Computed values

| Formula | System | Theory | Remark | Stable charge with the Fermi level at the VBM of amorphous Si3N4 [e] | Stable charge with the Fermi level at the CBM of amorphous Si3N4 [e] |
|---|---|---|---|---|---|
| W on Si's site near the interface of SiO2 on Si3N4 | 1.2 Å into the amorphous SiO2 from interface 2, at a site bonded to 1 N + 3 O | TASK | one site in one model; shallow levels aren't counted; includes a wider rearrangement of the stack | 1 | -2 |